Computed values

We ran r2SCAN on ZrCo₂Al [I4/mmm] and found that its a-axis length is 4.275 Å, its cell length c is 6.040 Å, its D_calc is 7.101 g/cm³, its average nearest-neighbor distance ⟨dNN⟩ is 2.617 Å and its average distance from Al to its 8 nearest neighbors is 2.617 Å. When LaCu₂Ga₃ [P6/mmm] is calculated with r2SCAN, the a-axis length is 5.414 Å, the cell length c is 4.085 Å, the D_calc is 7.611 g/cm³ and the average nearest-neighbor distance ⟨dNN⟩ is 2.664 Å. We ran r2SCAN on Al₄SiGe₃P₄ [Cm] (ε_biax = +2% in the (001) plane) and found that its a-axis length is 19.82 Å, its b lattice parameter is 3.980 Å, its cell length c is 6.685 Å, its D_calc is 3.031 g/cm³, its average nearest-neighbor distance ⟨dNN⟩ is 2.395 Å and its smallest first-neighbour distance of aluminum is 2.386 Å. When SnPtS₄ [P3̄m1] is calculated with r2SCAN+D3(BJ), the a-axis length is 3.597 Å, the cell length c is 11.15 Å, the D_calc is 5.875 g/cm³, the average nearest-neighbor distance ⟨dNN⟩ is 2.475 Å, the smallest first-neighbour distance of platinum is 2.398 Å and the d_max from Pt to its first coordination shell is 2.398 Å. We ran r2SCAN on WGe5C6 [C222] (at 3 GPa) and found that its a-axis length is 4.578 Å, its b lattice parameter is 13.91 Å, its cell length c is 4.591 Å, its D_calc is 7.034 g/cm³, its average nearest-neighbor distance ⟨dNN⟩ is 1.988 Å and its smallest first-neighbour distance of germanium is 1.979 Å. We ran r2SCAN on Be2CdZn2S5 [R3m] (at 12 GPa) and found that its a-axis length is 3.546 Å, its cell length c is 45.14 Å, its D_calc is 4.271 g/cm³, its average nearest-neighbor distance ⟨dNN⟩ is 2.136 Å, its smallest first-neighbour distance of beryllium is 2.007 Å and its d_max from Be to its first coordination shell is 2.129 Å. When Ga₂AlBN₄ [P4̄2m] (ε_biax = +1.5% in the (001) plane) is calculated with r2SCAN, the a-axis length is 4.317 Å, the cell length c is 4.190 Å, the D_calc is 4.961 g/cm³, the average nearest-neighbor distance ⟨dNN⟩ is 1.757 Å, the smallest first-neighbour distance of boron is 1.655 Å and the d_max from B to its first coordination shell is 1.655 Å. We ran r2SCAN on Ni₃Ag₃Sn₂ [P6̄m2] and found that its a-axis length is 5.707 Å, its cell length c is 4.437 Å, its D_calc is 9.778 g/cm³ and its average nearest-neighbor distance ⟨dNN⟩ is 2.706 Å. When TiSi3C4 [P3m1] (at 7.5 GPa) is calculated with r2SCAN, the a-axis length is 3.091 Å, the cell length c is 10.29 Å, the D_calc is 3.515 g/cm³, the average nearest-neighbor distance ⟨dNN⟩ is 1.885 Å, the smallest first-neighbour distance of silicon is 1.858 Å and the d_max from Si to its first coordination shell is 1.886 Å. When ScNi5 [F-43m] (+1.6% biaxial strain in the (111) plane) is calculated with r2SCAN, the a-axis length is 6.655 Å, the D_calc is 7.630 g/cm³, the average nearest-neighbor distance ⟨dNN⟩ is 2.451 Å, the smallest first-neighbour distance of scandium is 2.741 Å, the d_max from Sc to its first coordination shell is 2.898 Å and the out-of-plane strain normal to (111) is -1.215 %. When BeCu2GeTe4 [I-42m] is calculated with r2SCAN, the a-axis length is 5.869 Å, the cell length c is 11.93 Å, the D_calc is 5.810 g/cm³, the average nearest-neighbor distance ⟨dNN⟩ is 2.521 Å and the average distance from Cu to its 4 nearest neighbors is 2.543 Å. We ran r2SCAN+D3(BJ) on Bi₂Te₂Se [C2/m] and found that its a-axis length is 7.452 Å, its b lattice parameter is 4.301 Å, its cell length c is 10.58 Å, its D_calc is 7.575 g/cm³, its average nearest-neighbor distance ⟨dNN⟩ is 3.050 Å and its average distance from Se to its 6 nearest neighbors is 3.095 Å. As measured, Bi2Te2Se (kawazulite, R-3m) has a density of 8.08 g/cm³ (calculated from X-ray cell). We ran r2SCAN on barium trisulfide [Aea2] and found that its a-axis length is 7.043 Å, its b lattice parameter is 8.633 Å, its cell length c is 7.530 Å, its D_calc is 3.387 g/cm³, its average nearest-neighbor distance ⟨dNN⟩ is 2.343 Å and its average distance between each S atom and its closest neighbour is 2.078 Å. Experiment gives BaS3 (P-421m) a density of 3.94 g/cm³. When TiRh₇ [Fm3̄m] is calculated with r2SCAN, the a-axis length is 7.617 Å, the D_calc is 11.55 g/cm³ and the average nearest-neighbor distance ⟨dNN⟩ is 2.693 Å. We ran r2SCAN on Sc₃GaAlN₅ [R3m] (uniaxial strain ε = +3% along [0001]) and found that its a-axis length is 3.288 Å, its cell length c is 42.33 Å, its D_calc is 3.791 g/cm³, its average nearest-neighbor distance ⟨dNN⟩ is 2.017 Å, its smallest first-neighbour distance of nitrogen is 1.917 Å and its d_max from N to its first coordination shell is 2.163 Å. We ran r2SCAN on Li₂H₄O₂BrI [Pmm2] (uniaxial strain ε = +1% along [001]) and found that its a-axis length is 4.196 Å, its b lattice parameter is 6.176 Å, its cell length c is 5.515 Å, its D_calc is 2.983 g/cm³, its average nearest-neighbor distance ⟨dNN⟩ is 1.506 Å and its smallest first-neighbour distance of lithium is 2.034 Å. We ran r2SCAN on CaLaAl₂Si₂ [P3̄m1] and found that its a-axis length is 4.204 Å, its cell length c is 8.910 Å, its D_calc is 3.520 g/cm³ and its average nearest-neighbor distance ⟨dNN⟩ is 2.708 Å. We ran r2SCAN on CdZnSeTe [R3m] (ε_biax = +0.8% in the (101̄0) plane) and found that its a-axis length is 4.318 Å, its cell length c is 21.36 Å, its D_calc is 5.511 g/cm³, its average nearest-neighbor distance ⟨dNN⟩ is 2.558 Å, its smallest first-neighbour distance of selenium is 2.457 Å and its d_max from Se to its first coordination shell is 2.669 Å. When BaMg₂O₃ [Immm] is calculated with PBEsol, the a-axis length is 3.569 Å, the b lattice parameter is 4.181 Å, the cell length c is 10.60 Å, the D_calc is 4.910 g/cm³ and the average nearest-neighbor distance ⟨dNN⟩ is 2.153 Å. When Ga₅P₂As₂Sb [R3m] is calculated with r2SCAN, the a-axis length is 4.011 Å, the cell length c is 49.23 Å, the D_calc is 4.953 g/cm³, the average nearest-neighbor distance ⟨dNN⟩ is 2.419 Å, the smallest first-neighbour distance of gallium is 2.350 Å and the d_max from Ga to its first coordination shell is 2.641 Å. We ran r2SCAN+D3(BJ) on ZrPtS3Se [Cm] and found that its a-axis length is 6.307 Å, its b lattice parameter is 3.642 Å, its cell length c is 11.21 Å, its D_calc is 5.953 g/cm³, its average nearest-neighbor distance ⟨dNN⟩ is 2.499 Å and its average distance from Zr to its 6 nearest neighbors is 2.558 Å. When zinc telluride [P6₄22] (ε_biax = -2.4% in the (112̄0) plane) is calculated with HSE06, the a-axis length is 4.258 Å, the cell length c is 9.496 Å, the D_calc is 6.313 g/cm³, the average nearest-neighbor distance ⟨dNN⟩ is 2.662 Å, the smallest first-neighbour distance of tellurium is 2.658 Å and the d_max from Te to its first coordination shell is 2.692 Å. Measurements on unstrained ZnTe (sphalerite type, F-43m) find a density of 5.641 g/cm³ (298 K, X-ray diffraction). We ran r2SCAN on PdNiIn₂ [Fm3̄m] and found that its a-axis length is 6.399 Å, its D_calc is 10.01 g/cm³ and its average nearest-neighbor distance ⟨dNN⟩ is 2.771 Å. We ran HSE06 on Pb2CdSnSe4 [R3m] (+1.6% uniaxial strain along [0001]) and found that its a-axis length is 4.241 Å, its cell length c is 42.20 Å, its D_calc is 7.286 g/cm³, its average nearest-neighbor distance ⟨dNN⟩ is 2.956 Å, its smallest first-neighbour distance of tin is 2.969 Å and its d_max from Sn to its first coordination shell is 3.061 Å.